Simulation summary

Ba₅Bi₃ in P6₃/mcm was studied in hybrid DFT (HSE06), where its calculated Eg^dir equals 0.20 eV.